formula & case & theory & remark & defect formation energy at the lowest-energy site (q = -1, OH beside two trapped electrons) [eV] \\
\hline
H interstitial in amorphous In₂O₃ & structure 2, 180 atoms per cell, EF = EC, μ = ½E(H₂) & DD-PBE0 & a learned potential made the glass; not checked against measurements; includes a lasting rearrangement of the glass & 0.32 \\